At the DFT-r2SCAN level, double perovskite MgPb2TeO6 (Fm-3m) (+0.75% biaxial strain in the (001) plane) shows a lowest ω_opt(Γ) (< 0 if imaginary) of -109.0 cm-1.
At the PET-OMat-S+D3(BJ) (machine-learned potential) level, Al2TeSe (R3m) shows a bulk modulus K of 28 GPa.